Calculated properties

Compound; Symmetry; Case; Functional; Remark; Result
GdVO3; Pnma; (100) surface, 8.4 Å film; hybrid DFT (HSE06); "not the ground state; doubtful"; conduction band minimum below the vacuum level 2.23 eV
Ru2O5(100) surface; C2/m; 7.7 Å thin film; MACE-MPA-0 (machine-learned potential); -; surface energy σ 0.53 J/m2
Pd5Ni7; C2/m; (100) surface, 11.7 Å film; DFT (r2SCAN); -; theoretical bandgap 0.00 eV
MgPSe3; -; Bi incorporated on the Se sublattice (Bi_Se) in a sheet, 1 out of 24; HISS; -; "theoretical widest DOS gap near the Fermi level E_F 1.503 eV; theoretical HOMO-LUMO energy gap ΔE_HL 1.503 eV; net spin magnetisation per cell 1 μB; largest on-site spin moment 0.283 μB"
akimotoite (MgSiO3); R-3; Cr substituting for Mg, 1 in 8; hybrid DFT (HSE06); -; "theoretical HOMO-LUMO energy gap ΔE_HL 3.420 eV; net spin magnetisation per cell 4 μB; largest on-site spin moment 3.659 μB"
Y4ZnC2Bi; P-6m2; -; DFT (r2SCAN); -; "a-axis lattice constant 3.674 Å; cell length c 15.01 Å"
CrPO5; -; N incorporated on the P sublattice (N_P) in a sheet, 1 out of 4; r²SCAN+rVV10; -; ionization potential (IP) 7.54 eV
Ta2ZnO6; P42/mnm; Mo incorporated on the Zn sublattice (Mo_Zn), 1 out of 4; DFT (r2SCAN); doubtful: two programs disagree under PBEsol; largest on-site spin moment 1.383 μB